When Ga substituting for B in YNi3AuB [P-31m] (1 in 6) is calculated with SCAN+rVV10 (remark: doubtful: it includes the strain energy of another functional's geometry), the substitution energy is 1.58 eV. We ran hybrid DFT (HSE06) on Sn incorporated on the Al sublattice (15-fold site) in Nb₃CrAl₂C₂ [No. 156] (1 in 8) and found that its substitution energy is 0.60 eV. We ran PET-OMat-S (machine-learned potential) on Zn substituting for Ga (next to 12 Fe and 2 Ga) in Fe13Ga3 [Amm2] (1 in 6) and found that its substitution energy is 0.53 eV. We ran DFT (r2SCAN) on Zn incorporated on the Cd sublattice in Y₂CdGe₂ [No. 127] (1 in 6) and found that its substitution energy is 0.19 eV.